Computed values

We ran DFT-r2SCAN on Cs3VCr2F12 [Amm2] and found that its D(E) averaged from about 0.4 eV below to about 0.4 eV above EF is 0.168 states/eV per atom, its spin polarization near the Fermi level is 100 % and its maximum site-projected spin moment is 2.341 μB.
When the (11-20) surface of ScInAl2N4 [R-3m] (6.2 Å thin film) is calculated with PET-MAD-S 1.6+D3(BJ) (machine-learned potential), the surface energy γ is 2.63 J/m2.
When a freestanding sheet of Fe2AsCl [P4mm] (1-layer slab) is calculated with DFT (LDA), the net magnetic moment μ is 1.24 μB/atom.
When bismuth replacing tin (BiSn) in SnSi3O8 [Immm] (1 out of 4) is calculated with WC (remark: doubtful: it includes the strain energy of another functional's geometry), the substitution energy is 4.52 eV.
We ran DFT-PBE on the (0001) surface of WMo3 [R-3m] (3.7 Å thin film) and found that its D(E) averaged from about 0.2 eV below to about 0.2 eV above EF is 1.463 states/eV per atom.
When the (100) surface of PtNiGeSi [P21] (9.7 Å film) is calculated with DFT-r2SCAN, the D(E) averaged from about 0.2 eV below to about 0.2 eV above EF is 0.447 states/eV per atom.
When neutral antisite arsenic on the antimony sublattice (AsSb) in InAlAsSb [R3m] (28-atom supercell, referenced to the pure elements) is calculated with DFT-PBE, the defect formation energy is -0.38 eV.
When a neutral chlorine self-interstitial (Cl_i) in MgAg6Cl8 [Fm-3m] (supercell of 30 atoms) is calculated with DFT-PBEsol, the maximum host-atom displacement Δr_max is 2.216 Å.
We ran PBE+D3(BJ) on WMo3S5Se3 [Pm] and found that its unit cell dimension a is 5.530 Å, its cell parameter along the b axis is 3.198 Å and its c lattice constant is 12.39 Å.
We ran DFT (LDA) on a (001)-oriented film of yttrium nitride (YN) (~12 Å thick, outermost Y replaced by Lu) and found that its electron work function is 3.85 eV.
When Mo2SeTe3 [P3m1] is calculated with rev-vdW-DF2, the unit cell dimension a is 3.476 Å and the c lattice constant is 13.78 Å.
When Zn4SnGeSi2O12 [R3] is calculated with DFT-PBEsol, the ΔHf is -1.91 eV per atom.
We ran DFT-PBEsol on the (100) surface of CaMnZn2 [P4/nmm] (6.1 Å thin film) and found that its D(E) averaged from about 0.2 eV below to about 0.2 eV above EF is 0.977 states/eV per atom, its spin polarization near the Fermi level is -8.16 % and its maximum site-projected spin moment is 2.705 μB.
We ran PET-OMat-S (machine-learned potential) on RuFe2Ni [P4/mmm] and found that its bulk modulus B0 is 163 GPa.
When the (010) surface of AgTlSe [Pnma] (4.6 Å thin film) is calculated with DFT-PBEsol, the surface energy γ is 0.29 J/m2.
When AlGa2N3 [Cmc21] is calculated with DFT-PBE, the density is 5.071 g cm⁻³, the mean distance to the closest neighbouring atom is 1.922 Å, the unit cell dimension a is 9.561 Å, the cell parameter along the b axis is 5.517 Å, the c lattice constant is 5.176 Å and the average distance between Al and its 4 nearest neighbours is 1.902 Å.